{"compound": "surface-fluorinated (-111)-oriented monoclinic HfO2 (fluorine areal density 18.3 nm⁻²)", "system": "surface Hf atom (bonded to 4 F and O, and to 2 N of the adsorbate; 0.1 Å below the adsorbate-free surface's top heavy atom) beside intact adsorbed SiH(NMe2)3, surface coverage 0.76 nm⁻²", "method": "PBEsol ΔSCF on r2SCAN+rVV10 geometries", "remark": "its lab check passed, but had no case like this; the surface is metastable, as it has a lower form; its calibration, in a metal, may not carry over; a bond of the surface opens; less sure for a transition metal in a compound", "core-level Hf 4f7/2 binding energy (from the vacuum level of the adsorbate-free surface, calibrated to one measured line) [eV]": 24.35}